Simulation summary

With DFT (PBEsol), we obtain for InGa2P2Sb in Imm2, #44 an average volume per atom of 24.4 Å³ per atom.
With BLYP, we obtain for CsCl-type cobalt monoaluminide an average volume per atom of 12.1 Å³ per atom.
With HSE06 hybrid DFT, we obtain for ordered BaS0.2Se0.8 in Immm, #71 an average volume per atom of 35.8 Å³ per atom.
With r2SCAN meta-GGA, we obtain for MnRuRh2Ga2 in Cm, #8 an average volume per atom of 13.6 Å³ per atom.